First-principles data

| formula | system | method | remark | photon energy at which the O K-edge absorption cross section first reaches 0.25 Mb [eV] | center of mass of the O K-edge XAS spectrum between 528 and 548 eV [eV] | X-ray absorption peak energy E$_p$ (O K edge, 1st of 3 peaks) [eV] | position of the 2nd of 3 oxygen K-edge absorption peaks [eV] | oxygen K-edge NEXAFS peak position (3rd peak out of 3) [eV] |
|---|---|---|---|---|---|---|---|---|
| a-InGaZnO$_4$ model prepared by cooling at 3 K/ps | O atom (neighbours In at 2.09 Å (which has 6 O), In at 2.10 Å (5 O), In at 2.11 Å (6 O)), melt-quench model no. 8, without defects, 1 eV smearing, energy calibration from the experimental ZnO peak position | r²SCAN with half a core hole | such values missed their lab check; a learned potential made the glass | 531.38 | 538.32 | 533.2 | 538.7 | 544.5 |